Computed values

According to r2SCAN+rVV10, tetragonal GeLi₂Te₄Zn in I4̄, No. 82 has a calculated density of 4.68 g/cm³, an energy above the lowest-energy combination of other phases of 7 meV atom⁻¹ and a crystal binding energy relative to isolated atoms of 2.96 eV atom⁻¹.
According to r2SCAN meta-GGA, tetragonal CaNa₂SnTe₄ in I4̄2m, No. 121 has a high-frequency relative permittivity of 7.42.